Simulation summary

| compound | system | theory | remark | minimum lithium–carbon separation r_min [angstrom] | Li–C stretching force constant for the nearest C atom [eV/Å²] | d(Li–C) for the 2nd closest C atom [angstrom] | Li–C stretching force constant for the 2nd nearest C atom [eV/Å²] | d(Li–C) for the 3rd–5th nearest C atoms [angstrom] | radial force constant per pair for the 3rd to 5th shortest Li–C distances [eV/Å²] |
|---|---|---|---|---|---|---|---|---|---|
| diamond (C) | Li interstitial, defect charge of -1 | HSE06 | from a small supercell, whose images affect the defect strongly | 1.60 | 17.8 | 1.63 | 16.9 | 1.73 | 10.5 |